{"formula": "decomposition of adsorbed Zn(C2H5)2 to adsorbed Zn(C2H5) and C2H5 over the ruthenium (0001) surface with 4.9 preadsorbed C2H5 per square nanometer", "case": "periodic surface cell of 1.02 square nanometres", "xc": "harmonic transition-state theory on rev-vdW-DF2", "remark": "this method missed its lab check on clean surfaces' barriers; an adsorbed state may be short-lived; the layer has a lower arrangement that the search missed; the search may have missed a lower arrangement of the layer; no saddle, as the path falls straight to the products; may be too fast, as any rise to the separated fragments isn't counted", "log10(k_1/s⁻¹), forward step, T = 200 °C": 11.2, "log10(k_1/s⁻¹), forward step, T = 300 °C": 11.4, "log10(k_1/s⁻¹), forward step, T = 400 °C": 11.6}
{"formula": "F hopping along the Rh/TiN coincidence interface (Rh(111) ∥ TiN(111), Ti-terminated)", "case": "16:13 supercell match, relative rotation 13.9°, with the strain (-0.4% and -0.4%) applied to TiN", "xc": "RPBE", "remark": "the same calculation in r2SCAN missed its lab check; an idealized interface", "relative energy of substitutional F, referenced to the most stable F state there [eV]": 0.01, "energy of the F–vacancy complex on Rh sites above the most stable F configuration there [eV]": 0.61, "energy of interstitial F above the most favourable F configuration there [eV]": 0.00}
{"formula": "amorphous indium gallium zinc oxide with an atomic ratio of In:Ga:Zn = 1:1:2", "case": "O atom (bonded to 3 In; 3.54 Å from the defect) at interstitial H (charge -1; as H on metal; nearest metals Ga at 1.7 Å, In at 1.9 Å, Zn at 2.8 Å, Zn at 2.9 Å and Zn at 3.2 Å)", "xc": "r²SCAN", "remark": "not checked against measurements; a learned potential made the glass; usually not the lowest form at this charge; without the cell's charged background, about 0.2 eV higher per unit of positive charge; with the core hole its sign may differ", "O 1s binding energy shift in the initial-state approximation, relative to the O mean in the pristine film [eV]": -0.15, "O 1s binding energy shift in the initial-state approximation, relative to the same atom without the defect [eV]": -0.04}
{"formula": "ferroelectric Pca2_1 ZrO2(001) film sandwiched between Ti-terminated TiN(111) electrodes under short-circuit conditions", "case": "8 cation planes thick, rock-salt TiN strained to fit the film, abrupt single-domain model, polarization counted from cubic fluorite, with 1/2 O removed and 1/2 F added for each outermost cation at its top interface, polarized toward the top interface", "xc": "LDA on r2SCAN+rVV10 geometries", "remark": "the same calculation in HSE06 missed its lab check", "electron Schottky barrier height with polarization pointing away from the interface [eV]": 0.71, "electron Schottky barrier height with polarization pointing toward the interface [eV]": 0.57, "p-type Schottky barrier with polarisation pointing away from the interface [eV]": 3.12, "p-type SBH (polarization into the interface) [eV]": 3.26}
{"formula": "aqueous cleavage of the Si-H bond of Si-H on the dimer of a nine-atom cage cut from Si(100) and capped with H (a cluster model of silicon) by NH2O⁻", "case": "3 additional explicit water molecules, 1 M etchant, associative mechanism, second alternative to the lowest pathway found", "xc": "PBE0-D3(BJ)/SMD//B3LYP-D4", "remark": "this method missed its lab check; rough, as a constrained structure stands in for a saddle", "Gibbs free energy barrier at 25 °C (largest rise from the reactants or any preceding minimum) [kJ/mol]": 81.6}
{"formula": "ferroelectric Pca2_1 HfO2(001) film sandwiched between Ti-terminated TiN(111) electrodes under short-circuit conditions", "case": "8 cation planes thick, rock-salt TiN strained to fit the film, abrupt single-domain model, polarization counted from cubic fluorite, with 1/2 O removed and 1/2 F added for each outermost cation at its top interface, polarized away from the top interface, planes counted from the interface that the polarization points away from", "xc": "r2SCAN+rVV10", "remark": "not checked against measurements", "N(E_F) in cation plane 7 [per eV per cation]": 0.018, "N(E_F) in cation plane 8 [per eV per cation]": 0.30}
{"formula": "Al3Pd2", "sg": "P-3m1", "case": "free-standing 0.84 nm thick (11-20) film, number of atomic layers N = 4", "xc": "r²SCAN", "N(E_F) [states/(eV atom)]": 0.353}
{"formula": "gaseous SeH(vinyl)", "case": "name: hydrido(vinyl)selenium", "xc": "binary-encounter-Bethe (BEB) theory on G0W0 levels//ωB97X-D3(BJ)", "remark": "not checked against measurements", "total electron ionization cross section at 70 eV [Å²]": 10.0, "total electron ionization cross section at 100 eV [Å²]": 9.45, "total electron ionization cross section at 200 eV [Å²]": 7.17, "total electron ionization cross section at 500 eV [Å²]": 4.06, "total electron ionization cross section at 1000 eV [Å²]": 2.43}
{"formula": "Ta2AlC", "sg": "P63/mmc", "case": "Sb migration by the vacancy mechanism, on Al's site, paired with a vacancy of Al", "xc": "PBEsol on r2SCAN geometries", "remark": "the same calculation in r2SCAN missed its lab check; diffusion in real samples may be far faster", "activation energy for diffusion including the vacancy formation energy relative to bulk aluminum [eV]": 3.30}
{"formula": "amorphous In-Ga-O with In:Ga = 3:1", "case": "H atom (neighbours In at 1.92 Å (which has 5 O), In at 1.94 Å (5 O), In at 2.43 Å (6 O); nearest O at 2.44 and 2.58 Å) at interstitial H (charge -1; as H on metal; nearest metals In at 1.9 Å, In at 1.9 Å, In at 2.4 Å, In at 3.1 Å and In at 3.2 Å)", "xc": "LAK on r2SCAN geometries", "remark": "such values missed their lab check, which had only other elements; a learned potential made the glass; usually not the lowest form at this charge", "²H NMR quadrupolar coupling parameter C_Q [MHz]": 0.051, "EFG tensor asymmetry": 0.41}
{"formula": "reaction Al(N(CH3)2)(dmap)* → Al(N(CH3)2)* + dmap* on Al/Cu-terminated θ-CuAl2(101)", "case": "dmap: 1-dimethylamino-2-propoxide", "xc": "optB88-vdW//rev-vdW-DF2", "remark": "this method puts whole depositions too far uphill", "reaction energy relative to isolated adsorbed species, without coadsorbate interactions [eV]": 0.46}
{"formula": "BAs:Si (F-43m, [Si] = 2.3×10²¹ cm⁻³, 6.25% of the B sublattice)", "case": "periodic dopants in the neutral charge state, lattice vectors of the r2SCAN-relaxed undoped host, spin-orbit effects omitted", "xc": "TASK on r2SCAN geometries", "remark": "not checked against measurements", "number of conduction electrons per impurity atom": 1}
{"formula": "HfZrO4", "sg": "Pc", "case": "Ta on Hf's site, net spin 1 μB at charge 0 and 2 μB at charge -1", "xc": "HSE06", "(−/0) charge transition level above the VBM [eV]": 5.09, "(−/0) charge transition level below the CBM [eV]": 0.53}
{"formula": "bare Ti(0001)", "case": "ordered monolayer of the amine C8H19N (R-NH2 → RNH2*, R = octyl), 5.39 molecules per nm², 2 per cell", "xc": "optB88-vdW on rev-vdW-DF2 geometries", "remark": "not checked against measurements; r2SCAN+rVV10's magnetism here may be an artefact; without spin, though the layer may be magnetic", "average reaction energy per adsorbate (uncoated surface and gas as reference, negative = favourable) [eV]": -1.82}
{"formula": "baddeleyite (ZrO2)", "case": "Cr incorporated on the Zr sublattice (Cr_Zr), charge 0, spin 1, about C1 symmetry, nucleus: Cr with 6 O at 1.79 to 2.33 Å, part of the defect and with the most spin", "xc": "PBEsol on HSE06 geometries", "remark": "transition-metal guests' couplings missed their lab check; the orbital term is left out, and may be large", "⁵³Cr isotropic HFCC a_iso [MHz]": 27.1, "b(⁵³Cr) (hyperfine convention A∥ = a_iso + 2b) [MHz]": -12.1}
{"formula": "trigonal Te", "case": "K in an interstitial position (K_i), using elemental reference phases for the atomic chemical potentials", "xc": "r2SCAN+rVV10 with HSE06 band edges", "remark": "an unsure finite-size correction; a lower state may be missing; not converged with the cell's size; not checked against measurements", "defect formation energy at mid-gap [eV]": -0.27, "most stable charge state with the Fermi level at midgap [e]": 1}
{"formula": "bare α-Al2O3(0001)", "case": "Cl atom (bonded to Al of the surface) of intact adsorbed SiH3Cl, coverage 0.73 per nm²", "xc": "r2SCAN on r2SCAN+rVV10 geometries", "remark": "partly dissociated, with a bond stretched by over 18%; at best metastable, as a reacted form is lower; a bond of the surface opens", "Cl Bader charge (ground state) [e]": -0.78, "QTAIM charge of Cl in the presence of the core hole, including the hole's charge [e]": 0.00, "screening electrons gained by the adsorbate with the core hole (Bader count, which overstates charge transfer)": 0.16}
{"formula": "tetragonal PbTiO3", "sg": "P4mm", "case": "Ni on Ti's site, with the pure elements as reservoirs", "xc": "rev-vdW-DF2 with HSE06 band edges", "remark": "not checked against measurements", "defect formation energy at mid-gap [eV]": 7.09, "most stable charge state with the Fermi level at midgap [e]": -2}
{"formula": "ferroelectric orthorhombic (Pca2_1) ZrO2(111) sandwiched between short-circuited Pd(111) electrodes", "case": "t_FE = 6 cation layers, Pd (fcc) strained to the FE, abrupt interfaces, single domain, P referenced to Fm-3m fluorite", "xc": "HSE06 band edges on the r2SCAN+rVV10 line-up", "remark": "this method missed its lab check", "electron Schottky barrier height with polarization pointing away from the interface [eV]": 2.56, "electron Schottky barrier height with polarization pointing toward the interface [eV]": 2.40, "p-type Schottky barrier with polarisation pointing away from the interface [eV]": 2.97, "p-type SBH (polarization into the interface) [eV]": 3.12}
{"formula": "IrO2", "sg": "P42/mnm", "case": "Fe incorporated on the Ir sublattice (Fe_Ir)", "xc": "r²SCAN", "Fe Bader charge [e]": 1.88, "magnetic moment on the Fe atom [Bohr magnetons]": 3.99, "relaxation volume [Å3]": -0.8, "shortest Fe-O interatomic distance [Å]": 1.98}
{"formula": "GaAs", "case": "antisite Ga on the As sublattice neighboring Zn incorporated on the Ga sublattice (Ga_As–Zn_Ga), charge 0, spin 1/2, about Cs symmetry, nucleus: As with 4 Ga at 2.46 to 2.48 Å, 3.77 Å from the atom with the most spin, mean of 2 alike", "xc": "r2SCAN on HSE06 geometries", "remark": "probably depends on the cell's size; the isotropic part lacks core polarization; in a test radical the isotropic part was over 25% off the all-electron value", "A_iso(⁷⁵As) [MHz]": 24.9, "⁷⁵As dipolar hyperfine coupling A_dip (A∥ = A_iso + 2A_dip) [MHz]": 11.4}
{"formula": "bimolecular gas-phase insertion step SiCl2 + MoI4 → Mo(SiCl2I)I3", "xc": "PBE0-D3(BJ)//ωB97X-D3(BJ)", "remark": "the same calculation in ωB97M-V missed its lab check on transition metals' reaction enthalpies; the bond is only partly broken in the product", "molar reaction enthalpy Δ_rH at T = 298 K [kJ/mol]": -134.7}
{"formula": "clean Mo(110) surface", "case": "surface Mo atom (bonded to 10 Mo, and to Si of the adsorbate; 0.1 Å above the adsorbate-free surface's top heavy atom) beside reacted SiI4 (split into Si (on Mo) and 4 × I (on Mo)), surface coverage 0.89 nm⁻²", "xc": "r2SCAN on r2SCAN+rVV10 geometries", "remark": "other products may be lower", "Mo Bader charge (ground state) [e]": 0.13, "QTAIM charge of Mo in the presence of the core hole, including the hole's charge [e]": -0.32}
{"formula": "short-circuited metal-insulator-metal stack (metal: Pt(111), insulator: wurtzite Al0.67Sc0.33N(0001))", "case": "film 8 cation layers thick, zigzag-chain ordering of the rarer cation, fcc Pt coherently strained to the film, abrupt monodomain model, top electrode's interface-facing metal layer fully substituted by Ru, P pointing toward the bottom interface", "xc": "PBEsol on r2SCAN+rVV10 geometries", "remark": "the same calculation in HSE06 missed its lab check; an electrode reconstructed", "electron Schottky barrier height with polarization pointing away from the interface [eV]": 1.31, "electron Schottky barrier height with polarization pointing toward the interface [eV]": 1.91, "p-type Schottky barrier with polarisation pointing away from the interface [eV]": 1.56, "p-type SBH (polarization into the interface) [eV]": 0.97}